Li2CrMoO4 in Imma
functional: r2SCAN+U
lowest optical vibration at Γ in either order: -50 cm⁻¹